DFT results

Q: What does DFT-r2SCAN give for orthorhombic HfO₂ (Pca21, No. 29) with 6.25% of its cations replaced by Al, one (001) cation plane being filled before the adjacent one is started, and 1.56% of its O sites left vacant to balance the charge (homogeneous switching, Pca2_1 → Pbcm → Pca2_1 with O crossing the cation planes, stress-free Hf₃₀Al₂O₆₃ cell) (remark: not checked against measurements)?
A: The transition-state energy for polarization switching, relative to the initial polar state is 150.3 meV per formula unit, the energy of the switched state relative to the initial state, with the dopant sites unchanged is -0.1 meV per formula unit and the spontaneous polarization P_s (half the switched charge along c) is 71.8 μC/cm².

Q: What does r2SCAN on r2SCAN+rVV10 geometries give for intact adsorbed SiMeCl3 on clean NiSi(010) (Pnma setting, b the shortest axis) (surface concentration Γ = 0.89 nm⁻²) (remark: the thin slab distorts; the surface is metastable, as it has a lower form; at best metastable, as a reacted form is lower)?
A: The work function after adsorption is 4.48 eV.

Q: What does r2SCAN+rVV10 give for barium-doped ZrO₂ in the polar Pca2_1 phase, Ba on 3.12% of cation sites with compensating V_O on 1.56% of O sites ((001) film, 0% biaxial strain, one Zr₃₁BaO₆₃ SQS)?
A: The effective coordination number around Ba is 7.0, the mean bond distance of Ba to its bonded neighbours is 2.600 Å, the effective coordination number around Zr is 6.6, the mean bond distance of Zr to its bonded neighbours is 2.144 Å, the effective coordination number around O is 3.3 and the mean bond distance of O to its bonded neighbours is 2.143 Å.

Q: What does ωB97X-D3(BJ) give for gaseous Ir(Me-amd)(C2H4)2⁻ (doublet, anion of: (N,N'-dimethylacetamidinato)bis(ethylene)iridium)?
A: The E_ZPE is 6.439 eV.

Q: What does PBE0-D3(BJ)/SMD//B3LYP-D4 give for Si-O scission by H₃PO₄ (aqueous, HSQ cluster model SiH(OH)₂-OSiH₃) (3 additional explicit water molecules, 1 M etchant, associative mechanism) (remark: this method missed its lab check)?
A: The Gibbs energy ΔG of the post-reactive complex relative to the reactants at infinite separation (25 °C) is 20.9 kJ mol⁻¹.

Q: What does RPBE//rev-vdW-DF2 give for the reaction star-C4* → CCC* + C* on Al-terminated γ-TiAl(110) (star-C4: three bare carbon atoms around a fourth)?
A: The intrinsic activation energy of the surface step, from the adsorbed reactant is 1.09 eV.

Q: What does HSE06 on r2SCAN geometries give for an O atom (bonded to 1 In, 1 Ga and 1 Zn at 1.82 to 2.08 Å) in amorphous In-Ga-Zn oxide (In:Ga:Zn = 1:3:6) (defect-free, quenched sample 2) (remark: such values missed their lab check; a learned potential made the glass)?
A: The ¹⁷O NMR quadrupolar coupling parameter C_Q is 5.49 MHz.

Task: estimate the RPBE//rev-vdW-DF2 result for HCl/IrSi(011), Si-terminated, axes b < a < c (remark: the same calculation in rev-vdW-DF2 missed its lab check).
Answer: energy of adsorption (negative = exothermic) 0.00 eV